First-principles data

Within DFT-PBE, the (11-20) surface of SnGe4Si (P3m1) (8.3 Å film, hydrogen-capped) is found to have an E_surf with the bulk solid and H2 molecules as reference states of 0.242 J m-2.
A (010) slab of ordered AlP0.5As0.5 (#8) (film 6.0 angstroms in thickness) was studied in DFT-PBE, where its specific surface energy equals 0.8 J m-2.
A neutral As vacancy in zinc-blende GaAs (F-43m) (32-atom cell) was studied in DFT-r2SCAN (remark: doubtful), where its net μ_spin per cell equals 0.330 μB and its highest spin magnetic moment among all atomic sites equals 0.027 μB.
Within DFT-r2SCAN, WTaO4 (#113) is found to have an electronic density of states near the Fermi level (within about 0.4 eV) of 0.337 states/eV per atom.
A neutral Al interstitial in Mg3GaAlO6 (R3m) (44-atom cell, from the pure elements) was studied in DFT-r2SCAN, where its defect formation enthalpy ΔHf equals 2.6 eV.
Within HSE06@PBE, InGaSeTe (#160) (+1% biaxial strain in the (0001) plane, indexed on the ordered cell) is found to have a calculated HOMO-LUMO gap of 0.182 eV.
Within DFT-PBE, a (110) slab of YVSi2 (#26) (film 9.2 angstroms in thickness) is found to have an electronic density of states near the Fermi level (within about 0.2 eV) of 0.871 states/eV per atom.
YScInGaN4 (P2/m) was studied in DFT-PBEsol (remark: doubtful: it includes the strain energy of another functional's geometry), where its ΔEf equals -0.9 eV per atom.
An isolated sheet of FeNi3S4 was studied in DFT (LDA) (remark: doubtful: it includes the strain energy of another functional's geometry), where its mixing enthalpy ΔH_mix with respect to FeS and NiS in the same 2D structure equals -1.686 meV/atom.
Within DFT-PBEsol, Fe2Ni (#139) is found to have a magnetic moment per atom of 1.8 Bohr magnetons per atom.
Within PBE+D4, the (11-20) surface of PbSb2O6-type CaSb2O6 (P-31m) (10.5 Å film) (remark: doubtful: it includes the strain energy of another functional's geometry) is found to have a specific surface energy of 1.5 J m-2.
Within optB88-vdW, an isolated sheet of 1T-TiSe2 (1 ML) is found to have an energy of cleavage of 0.4 J m-2.
A neutral molybdenum vacancy (site 1 of 3) in WMo3Se2Te6 (#156) (36-atom supercell) was studied in rev-vdW-DF2, where its calculated HOMO-LUMO gap equals 0.000 eV.
Within DFT-PBE, the (111) surface of Co3Al (Pm-3m) (8.1 Å film) is found to have an E_vac − EF of 4.8 eV.
Within PET-OMAD-S (machine-learned potential), CdZn2SSe2 (#8) is found to have an incompressibility of 62 GPa.
Within DFT (LDA), a sheet of GeSb2STe3 (R3m) (1 layer) is found to have an energy of cleavage of 0.4 J m-2.
Ga3ScAl2N6 (#157) was studied in DFT (LDA) (remark: doubtful: it includes the strain energy of another functional's geometry), where its ΔEf equals -1.3 eV per atom.
Within DFT-PBEsol, Rb2AgBiBr6 (#123) is found to have a density ρ of 4.509 g/cc, an average nearest-neighbor distance ⟨dNN⟩ of 2.949 angstrom, a lattice parameter along the a axis of 5.595 angstrom, a lattice parameter c of 11.38 angstrom and a mean bond length at the Rb site for 17-fold coordination of 4.149 angstrom.
Fe3Ge (#221) was studied in DFT-PBE, where its lattice parameter along the a axis equals 3.637 angstrom, its density ρ equals 8.288 g/cc, its average nearest-neighbor distance ⟨dNN⟩ equals 2.572 angstrom and its minimum atomic pair distance r_min equals 2.572 angstrom. In experiments on it, a = 3.66 Å (cubic L1_2 (ε1)).
Within WC, a (001) slab of C49 HfSi2 (#63) (film 9.1 angstroms in thickness) (remark: doubtful) is found to have an electronic density of states near the Fermi level (within about 0.2 eV) of 0.291 states/eV per atom.
Within DFT-PBEsol, Ag substituting for Zn in K4ZnP2 (R-3m) (under +3% of biaxial strain in the (0001) plane (on the ordered crystal's own axes), 1 in 4) is found to have a net μ_spin per cell of 1 μB and a highest spin magnetic moment among all atomic sites of 0.145 μB.
Within PBE0@PBE, a (11-20) slab of wurtzite MgTe (film 11.4 angstroms in thickness) is found to have a calculated smallest valence-to-conduction band gap at the same k-point of 4.110 eV. When bulk MgTe (β, wurtzite, P63mc) is measured, the band gap is 3.49 eV (direct).
A (11-20) slab of Ga2AlAs2Sb (#156) (film 10.3 angstroms in thickness) was studied in DFT-PBEsol, where its electron affinity (EA) equals 4.3 eV.
Within DFT (LDA), WNbSeSTe2 (#156) (remark: doubtful: the average over energy may be far from the value at the Fermi level itself, and can even change the other way) is found to have an electronic density of states near the Fermi level (within about 0.4 eV) of 0.454 states/eV per atom.
Within AM05, a neutral As vacancy (next to 1 Al and 3 B) in BAl3P2As2 (P3m1) (32-atom cell) is found to have a net μ_spin per cell of 1 μB and a highest spin magnetic moment among all atomic sites of 0.566 μB.
The (110) surface of TiTaNbC3 (I4mm) (6.7 Å film) was studied in r2SCAN+rVV10, where its E_vac − EF equals 3.6 eV.
rock-salt RbH (Fm-3m) was studied in DFT-PBEsol, where its average ε∞ equals 2.957, its orientationally averaged refractive index in the long-wavelength limit equals 1.720 and its Δn (ne − no) equals 0.000.
Mn6SnBi (#187) was studied in DFT-PBE, where its lattice parameter along the a axis equals 5.537 angstrom and its lattice parameter c equals 4.333 angstrom.
Within DFT-PBEsol, a neutral lithium vacancy in LiMg2Pt (#225) (32-atom cell, μi = μi(pure element)) is found to have a defect formation enthalpy ΔHf of 0.5 eV.
Al5In3O12 (P1) was studied in DFT-PBEsol, where its electron band mass equals 0.30 mₑ.
A (110) film of GaSb (about 9 Å thick, with P for the outermost Sb) was studied in DFT-r2SCAN, where its ionisation energy equals 5.1 eV.
A (010) slab of PbHfS3 (#62) (film 5.7 angstroms in thickness) was studied in DFT-HSE06, where its calculated smallest valence-to-conduction band gap at the same k-point equals 2.655 eV.